amorphous InGaZnO4 of low density (5.53 g/cm³), O atom (bonded to 1 In, 1 Ga and 1 Zn; 2.40 Å from the defect) at an O vacancy holding one H (charge -1; as H on metal; the missing O was bonded to 3 In and 1 Ga; nearest metals Ga at 2.0 Å, In at 2.2 Å, In at 2.3 Å, In at 2.7 Å and In at 3.0 Å) by LAK on r2SCAN geometries (remark: such values missed their lab check; a learned potential made the glass; metals trap two of the electrons, and in HSE06 such forms are almost never as stable as charge +1) => quadrupole coupling C_Q of ¹⁷O 3.45 MHz